Simulation summary

r²SCAN predicts that ScPt3Ge2 [No. 12] has a Sc 3d partial density of states at the Fermi level per eV per Sc atom of 0.56, a Pt 5d partial density of states at the Fermi level per eV per Pt atom of 0.25, a Ge 4s partial density of states at the Fermi level per eV per Ge atom of 0.038 and a Ge 4p partial density of states at the Fermi level per eV per Ge atom of 0.31.